Computed values

crystal & symmetry & system & method & result \\
\hline
Ba2 N3 P1 & P-1, triclinic & - & PBEsol & volume 16.7 Å³/atom \\
ordered In0.4Al0.6P(11-20) surface & R3m, rhombohedral & 4.0 Å thick film & HSEsol & computed smallest direct gap 2.913 eV \\